| compound | space group | system | theory | remark | P donor level below the conduction band minimum (HSE06) [eV] | deepest defect transition level measured from the nearer of the VBM and CBM (HSE06) [eV] |
|---|---|---|---|---|---|---|
| MgCdAlSi2N5 | P2_1 | P incorporated on the Si sublattice (P_{Si}) | a hydrogen-like model (on r²SCAN's band mass) | a hydrogen-like estimate | 0.06 | 0.06 |